Simulation summary

At the SCAN level, the point defect V_N× (site 15 of 16) in ordered Si1.25Ge1.75N4 in P1 (28 atoms per supercell, pure elements as reference) (remark: doubtful: it includes the strain energy of another functional's geometry) shows an E_form of 3.83 eV.
At the DFT (PBE) level, the point defect Au_Pt (next to 1 Ge, 3 Si and 4 Zr) in ordered ZrPtGe0.5Si0.5 in R3m (1 out of 8) (remark: doubtful) shows a net spin magnetisation per cell of 0.266 μ_B and a largest local spin magnetic moment μ_spin of 0.015 μ_B.
At the PBE+D3(BJ) level, an atomically thin sheet of HfSSe in P3m1 (number of layers: 3) shows a nearest-neighbor distance averaged over all atoms of 2.586 Å, a vertical distance between the top and bottom atoms of 15.08 Å and an average layer spacing d_avg of 6.019 Å.
According to PBEsol+D3(BJ), theta-Al2Cu (100) in I4/mcm (12.0 Å thick) has a work function Φ of 4.43 eV.
At the DFT (PBE) level, B2 AlRh (110) in Pm-3m (4.2 Å thick) shows a nearest-neighbor distance averaged over all atoms of 2.558 Å, a film thickness t from the outermost nuclear positions of 2.105 Å and a shortest nearest-neighbor distance of 2.558 Å.
At the DFT (PBEsol) level, Ag3BiIn2O6 (010) in C2/m (10.2 Å thick) shows an ionization potential (IP) of 5.15 eV.
According to DFT (PBEsol), Co2PtSi6 (001) in Immm (22.8 Å thick) has a nearest-neighbor distance averaged over all atoms of 2.309 Å, a film thickness t from the outermost nuclear positions of 20.97 Å and a shortest nearest-neighbor distance of 2.242 Å.
According to DFT (PBEsol), the point defect Nb_W in ordered W0.5Mo0.5O3 in P4cc (1 out of 4) (remark: doubtful) has a net spin magnetisation per cell of 0.004 μ_B and a largest local spin magnetic moment μ_spin of 0.000 μ_B.
At the DFT (PBE) level, AuPt in P4/mmm (remark: doubtful) shows a mean density of states in a window of roughly ±0.4 eV centred on EF of 0.788 states/eV per atom.
According to DFT (PBE), ordered Sn0.25Si0.25Ge0.5 (11-20) in R3m (H-terminated 8.2 Å slab) has a CBM depth below vacuum of 3.35 eV.
According to r2SCAN meta-GGA, rutile O2Sn has a formation enthalpy of -1.90 eV/atom. In experiments on it, the formation enthalpy is -577.6 kJ/mol (298 K).
According to SevenNet-0 (machine-learned potential), the (110) surface of MnRh in Pm-3m (16.7 Å film) has a surface formation energy of 1.51 J m-2.
At the LAK level, the point defect V_Se× in MnSe in P-3m1 (cell size N_atoms = 36) shows a net spin magnetisation per cell of 0.000 μ_B and a largest local spin magnetic moment μ_spin of 4.332 μ_B.
According to HSE06 hybrid DFT, CrNbO4 (100) in I-4m2 (5.8 Å thick) has a largest local spin magnetic moment μ_spin of 2.851 μ_B.
According to DFT (PBEsol), Mo2TaW3 in Amm2 has a formation enthalpy of -0.07 eV/atom.
At the DFT (PBEsol) level, the point defect V_Zn× in chalcopyrite As2GeZn (32 atoms per supercell, pure elements as reference) shows an E_form of 1.93 eV.